Beryllium on the tantalum site in tantalum disilicide (P6_222) was studied in r²SCAN, where its Bader charge on Be equals 1.51 e, its local magnetic moment on Be equals 0 Bohr magnetons, its Ω_rel equals -2.3 Å^3, its d_min(Be-Si) equals 2.25 angstrom and its d_min(Be-Ta) equals 2.77 angstrom.